DFT results

Calculations on an O atom (neighbours Ga at 1.92 Å (which has 5 O), Zn at 1.98 Å (5 O), In at 2.08 Å (6 O)) in InGaZnO4 (amorphous, quench rate = 270 K/ps) (defect-free, melt-quenched sample 8, broadened by 1 eV, energy scale aligned to the experimental peak of ZnO) with r2SCAN with a full core hole (remark: not checked against measurements; a learned potential made the glass) yield a peak cross-section of the O K-edge absorption (1st of 4 peaks) of 0.86 Mb, a peak cross-section of the O K-edge absorption (2nd of 4 peaks) of 0.84 Mb, a peak cross-section of the O K-edge absorption (3rd of 4 peaks) of 0.82 Mb and a peak cross-section of the O K-edge absorption (4th of 4 peaks) of 0.62 Mb.